First-principles data

Calculations on AgLi3 (Fm-3m) with r²SCAN+rVV10 yield a calculated density of 3.24 g/cm3, an E_coh of 2.09 eV/atom and a density of states at the Fermi energy of 0.344 per eV per atom.

With r²SCAN, we obtain for La2NiO6Rh (P21/c) a compression modulus of 167 GPa.

With r²SCAN+U, we obtain for GdO6TaTi (P312) a ΔHf of -3.48 eV/atom.

With r²SCAN+rVV10 with independent particles and HSE06's gap, where absorption reaches 1 per μm, we obtain for AlInS2Se (P61) (remark: by direct transitions alone, 0.24 eV above the indirect gap) an absorption onset (α = 1 μm⁻¹) of 3.15 eV.

Calculations on Cu2Fe5Li5O12 (Imm2) with HSE yield a HSE06 integrated intensity of the strongest infrared band of 2151 km/mol per formula unit, a total IR intensity per unit volume (HSE06) of 93.23 km/mol per Å³, a strongest IR line intensity normalized to the sum of all IR intensities, calculated with HSE06 of 11 % and a highest Γ-point phonon frequency without LO–TO splitting (HSE06) of 644 cm-1.

With r²SCAN+rVV10, we obtain for Sc4Te4Se (I4/m) a compression modulus of 58 GPa.

Calculations on Fe2Ga3Mn4 (P-3m1) with r²SCAN+DMFT at 600 K with a fixed double counting yield a change in resistivity ρ on lowering the assumed scattering rate from Γ to Γ/10 of 1 %, a DMFT power factor in the paramagnetic state at 600 K of 0.0 μW/(cm K²) and a DMFT electronic thermal conductivity κe at 600 K of 7.69 W m⁻¹ K⁻¹.

Calculations on the (20-1) surface of Ta4CN (C2/m) with r²SCAN yield an E_surf of 2.33 J/m2.

Calculations on S3Sc2Y (P-3m1) with linear response in r²SCAN yield an electron-phonon coupling strength of 0.83.

With r²SCAN, we obtain for MgN5Ti4 (Immm) a lowest principal value of ρe-ph at 300 K from the r2SCAN functional of 27.77 uOhm cm.

With r²SCAN, we obtain for a (100)-oriented surface of O4S2Sc4Te (Amm2) an ionization potential of 3.90 eV.

With r²SCAN, we obtain for a (011)-oriented surface of Ni3PdSi4 (P21/m) (spin-paired calculation) a WF of 4.70 eV.

Calculations on Lu2O3 (Ia-3) with r²SCAN with the gap of HSE06, with independent particles yield a largest principal refractive index in the long-wavelength limit of 1.93 and a single-oscillator energy E0 of 10.8 eV.

Calculations on YInSe3 (Pnma) (wavelength: 670, thickness: 2000, diameter: 20, bias: 3, gap: HSE06, bands: semilocal) with a photodiode's simulation (drift-diffusion, with HSE06's gap and AMSET on r²SCAN's bands) yield a photodetector bandwidth of 1.88 GHz, a quantum efficiency η at λ = 670 nm of 100 %, a η × f_3dB of 1.88 GHz and a saturation current density J_sat of 314.1 A/cm².

Calculations on ordered MoTe1.5Se0.5 (P3m1) with strained cells' stresses (r²SCAN+rVV10) yield an input longitudinal modulus for the AMSET calculation of 84 GPa.

Calculations on Ca6O8Ti (Fm-3m) with r²SCANh yield an average volume per atom of 13.8 Å3/atom.